First-principles data

Compound	Case	Theory	Remark	lg(r$_{net}$ / s⁻¹) per site, competing pathways excluded, T = 150 °C	lg(r$_{net}$ / s⁻¹) per site, competing pathways excluded, T = 250 °C	lg(r$_{net}$ / s⁻¹) per site, competing pathways excluded, T = 350 °C	lg(r$_{net}$ / s⁻¹) per site, competing pathways excluded, T = 450 °C
amorphous HfO$_2$ surface bearing 6.7 OH groups per nm²	reaction Hf(OiPr)4 → Hf(OiPr)3* + OiPr* (Hf(OiPr)4 = tetraisopropoxohafnium), supercell area 2.39 nm², p$_{gas}$ = 10 Pa	transition-state theory on ωB97M-V//r2SCAN+rVV10	r2SCAN+rVV10 missed its lab check on sticking probabilities; one patch of a glass that a learned potential made; other bonds change too; the product can fall back, so it assumes a further step that takes 1 s; the saddle may be that of another motion; with estimated vibrations	-8.3	-6.7	-5.7	-5.0